{"compound": "AmPO4 monazite", "method": "r²SCAN", "Bader partial charge averaged over Am sites [e]": 2.26, "Bader partial charge averaged over P sites [e]": 3.87, "Bader partial charge averaged over O sites [e]": -1.53}
{"compound": "ScMn3Bi4O12", "space_group": "C2, #5", "method": "r²SCAN+U", "electron m* (∥ b) [m_0]": 1.5, "electron effective mass me* along the c direction [m_0]": 18}
{"compound": "pyrochlore FeF3", "method": "r²SCAN+U", "electron density-of-states effective mass [m_0]": 38, "effective density of states in the conduction band at 300 K [cm^-3]": 5.8e+21, "energy offset of the next same-spin conduction band [eV]": 0.00, "mh* [m_0]": 3.6, "hole density-of-states effective mass [m_0]": 3.8, "300 K effective density of valence-band states NV [cm^-3]": 1.9e+20}
{"compound": "PdIr4Sc5", "space_group": "P4/mmm, #123", "method": "r²SCAN", "interband ε2 at 0.5 eV": 74, "interband ε2 at 0.75 eV": 71, "interband ε2 at 1 eV": 49, "interband ε2 at 1.25 eV": 41, "interband ε2 at 1.5 eV": 23, "interband ε2 at 2 eV": 11}